Simulation summary

SrWN3 in P1 by r2SCAN meta-GGA -> modulus of rigidity (G) 60 GPa, E-modulus 154 GPa
NaC6 in P6/mmm by r2SCAN meta-GGA -> modulus of rigidity (G) 93 GPa, E-modulus 224 GPa
AgNb3O8 in Ibam by r2SCAN meta-GGA -> modulus of rigidity (G) 53 GPa, E-modulus 145 GPa
SiS2 in P21/c by r2SCAN+D4 -> modulus of rigidity (G) 11 GPa, E-modulus 26 GPa
rock-salt barium monoxide in Fm-3m by r2SCAN+rVV10 -> modulus of rigidity (G) 38 GPa, E-modulus 99 GPa; vs expt.: shear modulus 36.79 GPa (rock salt, 296 K, adiabatic, Hill average of single-crystal constants, ultrasonic pulse)
Ag2HgGeSeS3 in Pc by r2SCAN+rVV10 -> modulus of rigidity (G) 13 GPa, E-modulus 36 GPa
NdBi3S6 in P21/m by r2SCAN+rVV10 -> modulus of rigidity (G) 20 GPa, E-modulus 53 GPa
PaPt3 in P63/mmc by r2SCAN meta-GGA -> modulus of rigidity (G) 62 GPa, E-modulus 169 GPa
CdAlSbTe in Pmn21 by r2SCAN meta-GGA -> modulus of rigidity (G) 22 GPa, E-modulus 56 GPa
RbEr2CuS4 in Cmcm by r2SCAN meta-GGA -> modulus of rigidity (G) 36 GPa, E-modulus 91 GPa
TmMg3Au2 in P-62m by r2SCAN meta-GGA -> modulus of rigidity (G) 31 GPa, E-modulus 80 GPa
V3CrC in C2/m by r2SCAN meta-GGA -> modulus of rigidity (G) 116 GPa, E-modulus 286 GPa
Ag2ZnSiS4 in I-4 by r2SCAN meta-GGA -> modulus of rigidity (G) 19 GPa, E-modulus 52 GPa
CsAsCl4 in P21 by r2SCAN meta-GGA -> modulus of rigidity (G) 3 GPa, E-modulus 8 GPa
K2CeMnO4 in P2/c by r2SCAN+U -> modulus of rigidity (G) 37 GPa, E-modulus 96 GPa
TaAlB in Cmcm by r2SCAN meta-GGA -> modulus of rigidity (G) 140 GPa, E-modulus 344 GPa
Ni4Be3Si in R-3m by r2SCAN meta-GGA -> modulus of rigidity (G) 62 GPa, E-modulus 169 GPa
Mn3Co4Ga in I4/mmm by r2SCAN meta-GGA -> modulus of rigidity (G) 116 GPa, E-modulus 290 GPa
Ti3GeO8 in Cmmm by r2SCAN+rVV10 -> modulus of rigidity (G) 125 GPa, E-modulus 320 GPa
Ta8Fe in I4/mmm by r2SCAN meta-GGA -> modulus of rigidity (G) 51 GPa, E-modulus 142 GPa
Hf4CoGa in P4/mcc by DFT (PBEsol) -> modulus of rigidity (G) 27 GPa, E-modulus 76 GPa
MoIrSi in Pnma by r2SCAN meta-GGA -> modulus of rigidity (G) 136 GPa, E-modulus 350 GPa
Li6Au3In in P21/m by r2SCAN meta-GGA -> modulus of rigidity (G) 19 GPa, E-modulus 49 GPa
CeNi in Cmcm by r2SCAN meta-GGA -> modulus of rigidity (G) 14 GPa, E-modulus 40 GPa
NbTe4Br in C2/c by r2SCAN+rVV10 -> modulus of rigidity (G) 11 GPa, E-modulus 28 GPa
Y3Au4Ga7 in Immm by r2SCAN meta-GGA -> modulus of rigidity (G) 41 GPa, E-modulus 107 GPa
GeAs4Se4 in P-3m1 by r2SCAN+D4 -> modulus of rigidity (G) 25 GPa, E-modulus 62 GPa
Pd5Se2 in C2/c by r2SCAN meta-GGA -> modulus of rigidity (G) 26 GPa, E-modulus 72 GPa
Cu11O2(AsO4)6 in P-1 by r2SCAN+U -> modulus of rigidity (G) 46 GPa, E-modulus 118 GPa
LaBiSe in P4/nmm by r2SCAN meta-GGA -> modulus of rigidity (G) 39 GPa, E-modulus 95 GPa
Hf5Ga2C3 in R-3m by r2SCAN meta-GGA -> modulus of rigidity (G) 122 GPa, E-modulus 292 GPa
CuAuSe3 in C2/c by r2SCAN meta-GGA -> modulus of rigidity (G) 9 GPa, E-modulus 24 GPa